Computed values

Formula & Space group & measured & Functional & Result \\
\hline
Cs2FeVO5 & Imma & - & DFT-r2SCAN & density 4.06 g/cm³; energy above competing phases 38 meV/atom; cohesive energy 4.98 eV/atom \\
TlInS2 (thallium indium disulfide) & I4/mcm, No. 140 & - & DFT-PBEsol & density 6.42 g/cm³ \\
LaNi2P2 & I4/mmm, No. 139 & - & DFT-PBE & density 6.79 g/cm³; energy above competing phases 15 meV/atom; cohesive energy 5.15 eV/atom; states at Fermi level 0.40 per eV per atom \\
YMnIn & Imma, No. 74 & - & DFT-r2SCAN & density 6.32 g/cm³; energy above competing phases 40 meV/atom; cohesive energy 3.62 eV/atom; states at Fermi level 0.64 per eV per atom \\
TeO2 (tellurium dioxide) & Pnna, No. 52 & TeO2 (P41212): density 5.9 g/cm³ & r2SCAN+D4 & density 6.09 g/cm³; energy above competing phases 49 meV/atom \\
ZnMn4S5 & Imm2 & - & DFT-r2SCAN & density 3.53 g/cm³; cohesive energy 4.00 eV/atom \\
LiBiO2 & P4/nmm, No. 129 & - & r2SCAN+D4 & density 7.46 g/cm³; energy above competing phases 63 meV/atom \\
NaNiO3 & P2/m, No. 10 & - & r2SCAN+U & density 3.39 g/cm³; states at Fermi level 0.429 per eV per atom \\
Y2Ta2Co15 & R-3m, No. 166 & - & DFT-r2SCAN & density 9.39 g/cm³; energy above competing phases 51 meV/atom; cohesive energy 5.06 eV/atom; states at Fermi level 0.66 per eV per atom \\
Tl6ThI10 & C2/m, No. 12 & - & r2SCAN+rVV10 & density 5.96 g/cm³; cohesive energy 2.95 eV/atom \\
Ca2MnCo2Ge5 & Ibam & - & DFT-r2SCAN & density 6.02 g/cm³; energy above competing phases 72 meV/atom; cohesive energy 4.00 eV/atom; states at Fermi level 0.47 per eV per atom \\
KCoIO6 & C222_1, No. 20 & - & r2SCAN+U & density 4.10 g/cm³; energy above competing phases 18 meV/atom \\
Rb2LiAlF6 & Fm-3m, No. 225 & - & DFT-PBE & density 3.80 g/cm³; energy above competing phases 17 meV/atom; cohesive energy 4.51 eV/atom \\
Ag2O & I41/amd & Ag2O (Pn-3m): density 7.143 g/cm³, cohesive energy 849.32 kJ/mol, or 2.9342 eV per atom (enthalpy of atomisation at 298.15 K) & DFT-PBE & density 8.10 g/cm³; energy above competing phases 129 meV/atom; cohesive energy 2.69 eV/atom; states at Fermi level 0.29 per eV per atom \\
Gd2Os2Al & Cmmm, No. 65 & - & DFT-PBE & density 10.43 g/cm³; energy above competing phases 135 meV/atom; cohesive energy 5.73 eV/atom; states at Fermi level 0.95 per eV per atom \\
NiPuO2(OH)4·2H2O & I4, No. 79 & - & r2SCAN+rVV10 & density 5.14 g/cm³; energy above competing phases 56 meV/atom; cohesive energy 4.20 eV/atom \\
Na2AgHgF7 & Imma & - & DFT-r2SCAN & density 5.09 g/cm³; energy above competing phases 39 meV/atom; cohesive energy 3.03 eV/atom \\
CaMn2N2 & I4/mmm, No. 139 & - & r2SCAN+rVV10 & density 4.78 g/cm³; energy above competing phases 152 meV/atom; cohesive energy 4.40 eV/atom \\
TbCuZn & Imm2, No. 44 & - & DFT-PBE & density 8.34 g/cm³; states at Fermi level 0.76 per eV per atom \\
La12Ni3Zn4 & R3, No. 146 & - & r2SCAN+rVV10 & density 6.56 g/cm³; energy above competing phases 58 meV/atom; cohesive energy 3.98 eV/atom; states at Fermi level 1.08 per eV per atom \\
Al2V6O9 & C2/m, No. 12 & - & r2SCAN+U & density 5.02 g/cm³; energy above competing phases 170 meV/atom \\
O'3-NaNiO2 & C2/m & density 4.72 g/cm³ (monoclinic low-temperature form) & DFT-r2SCAN & density 4.83 g/cm³; cohesive energy 4.26 eV/atom \\
CsKCrI4 & I-4m2 & - & DFT-r2SCAN & density 3.54 g/cm³; energy above competing phases 51 meV/atom; cohesive energy 2.66 eV/atom \\
NbSiO4 & I4_1/amd, No. 141 & - & DFT-r2SCAN & density 4.80 g/cm³; energy above competing phases 101 meV/atom; cohesive energy 6.55 eV/atom \\
CsAlGeSi4 & I-4m2, No. 119 & - & DFT-r2SCAN & density 3.40 g/cm³; energy above competing phases 88 meV/atom; cohesive energy 3.85 eV/atom; states at Fermi level 0.11 per eV per atom \\
CsFeP & P4/nmm, No. 129 & - & DFT-PBE & density 3.99 g/cm³; energy above competing phases -2 meV/atom; cohesive energy 3.47 eV/atom; states at Fermi level 0.90 per eV per atom \\
VReCl6 & P-31m, No. 162 & - & DFT-r2SCAN & density 3.60 g/cm³; energy above competing phases 27 meV/atom; cohesive energy 3.73 eV/atom \\
KCrO2 (potassium chromite) & P6_3/mmc, No. 194 & - & DFT-PBE & density 4.18 g/cm³; cohesive energy 4.57 eV/atom \\
TlInF2 & C2/c, No. 15 & - & r2SCAN+rVV10 & density 7.52 g/cm³; cohesive energy 3.58 eV/atom \\
KNiP3O9 & R3, No. 146 & - & DFT-PBE & density 2.60 g/cm³; energy above competing phases -59 meV/atom; cohesive energy 5.15 eV/atom \\
K2WReO6 & Fm-3m, No. 225 & - & r2SCAN+U & density 7.52 g/cm³; energy above competing phases 39 meV/atom; states at Fermi level 0.09 per eV per atom \\
ErCu4Cd & F-43m, No. 216 & - & DFT-PBE & density 9.51 g/cm³; energy above competing phases -61 meV/atom; states at Fermi level 0.47 per eV per atom \\